Calculated properties

[harmonic transition-state theory on optB88-vdW//rev-vdW-DF2] the reaction Ru(tmm)* → Ru(CH2C(CH)CH2)* + H* on Ru/Si-terminated CsCl-type RuSi(110), tmm: trimethylenemethane (remark: the same calculation in rev-vdW-DF2 missed its lab check on barriers): log10 of the forward rate constant in s⁻¹ (200 °C) = 1.3, log10 of the forward rate constant in s⁻¹ (300 °C) = 3.3, log10 of the forward rate constant in s⁻¹ (400 °C) = 4.7, log10 of the backward rate constant in s⁻¹ (300 °C, per site at unit coverages) = 5.3
[harmonic transition-state theory on RPBE//rev-vdW-DF2] surface reaction cyclo[CH(SiH)CHCHCHCH]* → (C5H5)* + SiH* over the Si-terminated (110) plane of Mo₃Si: log10 of the forward rate constant in s⁻¹ (200 °C) = 3.3, log10 of the forward rate constant in s⁻¹ (300 °C) = 4.9, log10 of the forward rate constant in s⁻¹ (400 °C) = 6.1, log10 of the backward rate constant in s⁻¹ (300 °C, per site at unit coverages) = 6.4
[harmonic transition-state theory on r2SCAN+rVV10//rev-vdW-DF2] reaction Ir(MeCp)(chd)* → Ir(MeCp)* + chd* on Ir(111), chd: 1,3-cyclohexadiene (remark: the same calculation in rev-vdW-DF2 missed its lab check on barriers; the path may rise further; only an estimate, as no saddle converged): log10 of the forward rate constant in s⁻¹ (200 °C) = -1.7, log10 of the forward rate constant in s⁻¹ (300 °C) = 1.0, log10 of the forward rate constant in s⁻¹ (400 °C) = 3.0, log10 of the backward rate constant in s⁻¹ (300 °C, per site at unit coverages) = -28.8, log10 of the reaction probability per collision from the gas (300 °C) = -3.6
[harmonic transition-state theory on optB88-vdW//rev-vdW-DF2] *CH₃CH₂C(O)CHCHCCH + *O → *CH₃CHC(O)CHCHCCH + *OH on Mo(110) (remark: the same calculation in rev-vdW-DF2 missed its lab check on barriers; the barrier may be too low, as DFT didn't follow the whole path): log10 of the forward rate constant in s⁻¹ (200 °C, per site at unit coverages) = -3.2, log10 of the forward rate constant in s⁻¹ (300 °C, per site at unit coverages) = -0.4, log10 of the forward rate constant in s⁻¹ (400 °C, per site at unit coverages) = 1.6, log10 of the backward rate constant in s⁻¹ (300 °C, per site at unit coverages) = 6.6
[harmonic transition-state theory on r2SCAN+rVV10//rev-vdW-DF2] decomposition of adsorbed Al(CH₃CH(CH₃)O)Cl₂ to adsorbed AlCl₂ and CH₃CH(CH₃)O fragments on the Al-terminated (110) surface of γ-TiAl (remark: the same calculation in rev-vdW-DF2 missed its lab check on barriers; the slab's lower magnetic state isn't used): log10 of the forward rate constant in s⁻¹ (200 °C) = 3.0, log10 of the forward rate constant in s⁻¹ (300 °C) = 4.8, log10 of the forward rate constant in s⁻¹ (400 °C) = 6.0, log10 of the backward rate constant in s⁻¹ (300 °C, per site at unit coverages) = 8.3, log10 of the reaction probability per collision from the gas (300 °C) = 0.0
[harmonic transition-state theory on RPBE//rev-vdW-DF2] CH₃C(O)CHCHC(CC)CC* → CH₂C(O)CHCHC(CC)CC* + H* on Ru(101̄1) (remark: the barrier may be far too high, as the path may not begin at the reactant's lowest pose): log10 of the forward rate constant in s⁻¹ (200 °C) = 4.5, log10 of the forward rate constant in s⁻¹ (300 °C) = 5.9, log10 of the forward rate constant in s⁻¹ (400 °C) = 7.0, log10 of the backward rate constant in s⁻¹ (300 °C, per site at unit coverages) = 3.4
[harmonic transition-state theory on RPBE//rev-vdW-DF2] fragmentation of adsorbed Al(CH₃)₂Br into Al(CH₃)Br and CH₃ adspecies on Al-terminated Al₃Ta(110) (remark: no saddle was found on the path): log10 of the forward rate constant in s⁻¹ (200 °C) = 13.0, log10 of the forward rate constant in s⁻¹ (300 °C) = 13.1, log10 of the forward rate constant in s⁻¹ (400 °C) = 13.1, log10 of the backward rate constant in s⁻¹ (300 °C, per site at unit coverages) = 12.3, log10 of the reaction probability per collision from the gas (300 °C) = -0.2
[harmonic transition-state theory on rev-vdW-DF2] reaction Ti(CH3)Cp2* → TiCp2* + CH3* on Al-terminated Al3Ti(110) (remark: this method missed its lab check on barriers; only an estimate, as no saddle converged): log10 of the forward rate constant in s⁻¹ (200 °C) = 10.3, log10 of the forward rate constant in s⁻¹ (300 °C) = 10.8, log10 of the forward rate constant in s⁻¹ (400 °C) = 11.1
[harmonic transition-state theory on r2SCAN+rVV10//rev-vdW-DF2] loss of one I atom from adsorbed SiI₃ to the surface, forming SiI₂* and I*, on Si-terminated CoSi₂(111) (remark: the same calculation in rev-vdW-DF2 missed its lab check on barriers): log10 of the forward rate constant in s⁻¹ (200 °C) = 12.6, log10 of the forward rate constant in s⁻¹ (300 °C) = 12.5, log10 of the forward rate constant in s⁻¹ (400 °C) = 12.5, log10 of the backward rate constant in s⁻¹ (300 °C, per site at unit coverages) = 7.4
[harmonic transition-state theory on r2SCAN+rVV10//rev-vdW-DF2] reaction Ni(EtCp)* + H* → Ni* + EtCpH* on Ni-terminated δ-Ni2Si(100) (axes b < a < c), EtCpH: 1-ethylcyclopentadiene (remark: the same calculation in rev-vdW-DF2 missed its lab check on barriers; the saddle is only one stage's, and another may be higher; DFT didn't follow the whole path): log10 of the forward rate constant in s⁻¹ (200 °C, per site at unit coverages) = 3.6, log10 of the forward rate constant in s⁻¹ (300 °C, per site at unit coverages) = 5.3, log10 of the forward rate constant in s⁻¹ (400 °C, per site at unit coverages) = 6.5, log10 of the backward rate constant in s⁻¹ (300 °C, per site at unit coverages) = 9.8
[harmonic transition-state theory on RPBE//rev-vdW-DF2] *CHCCHCC → *CCCHCC + *H on the Al/Co-terminated CoAl(110) facet: log10 of the forward rate constant in s⁻¹ (200 °C) = 3.0, log10 of the forward rate constant in s⁻¹ (300 °C) = 4.8, log10 of the forward rate constant in s⁻¹ (400 °C) = 6.1, log10 of the backward rate constant in s⁻¹ (300 °C, per site at unit coverages) = 5.6
[harmonic transition-state theory on RPBE//rev-vdW-DF2] reaction TiCl* + H* → Ti* + HCl* on Si-terminated C49-TiSi2(021) (axes a < c < b): log10 of the forward rate constant in s⁻¹ (200 °C, per site at unit coverages) = -13.1, log10 of the forward rate constant in s⁻¹ (300 °C, per site at unit coverages) = -8.5, log10 of the forward rate constant in s⁻¹ (400 °C, per site at unit coverages) = -5.2, log10 of the backward rate constant in s⁻¹ (300 °C, per site at unit coverages) = 10.0
[harmonic transition-state theory on rev-vdW-DF2] reaction Al(iPr-amd)(CH3)2* → Al(iPr-amd)(CH3)* + CH3* on Al-terminated θ-CuAl2(001), iPr-amd: N,N'-diisopropylacetamidinate (remark: this method missed its lab check on barriers; the barrier may be too low, as DFT didn't follow the whole path): log10 of the forward rate constant in s⁻¹ (200 °C) = 9.8, log10 of the forward rate constant in s⁻¹ (300 °C) = 10.6, log10 of the forward rate constant in s⁻¹ (400 °C) = 11.1, log10 of the backward rate constant in s⁻¹ (300 °C, per site at unit coverages) = 6.5, log10 of the reaction probability per collision from the gas (300 °C) = -3.0
[harmonic transition-state theory on rev-vdW-DF2] CH₃NH* → CH₂NH* + H* step on the Si-terminated IrSi(011) slab (axes b < a < c) (remark: this method missed its lab check on barriers): log10 of the forward rate constant in s⁻¹ (200 °C) = 4.5, log10 of the forward rate constant in s⁻¹ (300 °C) = 5.7, log10 of the forward rate constant in s⁻¹ (400 °C) = 6.6, log10 of the backward rate constant in s⁻¹ (300 °C, per site at unit coverages) = 10.3
[harmonic transition-state theory on optB88-vdW//rev-vdW-DF2] reaction Al(Cp)* → Al* + (Cp)* on Al/Ir-terminated IrAl(110) (remark: the same calculation in rev-vdW-DF2 missed its lab check on barriers): log10 of the forward rate constant in s⁻¹ (200 °C) = -0.4, log10 of the forward rate constant in s⁻¹ (300 °C) = 1.7, log10 of the forward rate constant in s⁻¹ (400 °C) = 3.3, log10 of the backward rate constant in s⁻¹ (300 °C, per site at unit coverages) = 7.9, log10 of the reaction probability per collision from the gas (300 °C) = 0.0
[harmonic transition-state theory on rev-vdW-DF2] H loss from CH₃CHC* to give CH₂CHC* and H* on the Si-terminated (210) facet of TiSi (axis convention b < c < a) (remark: this method missed its lab check on barriers): log10 of the forward rate constant in s⁻¹ (200 °C) = 8.4, log10 of the forward rate constant in s⁻¹ (300 °C) = 9.1, log10 of the forward rate constant in s⁻¹ (400 °C) = 9.5, log10 of the backward rate constant in s⁻¹ (300 °C, per site at unit coverages) = 9.4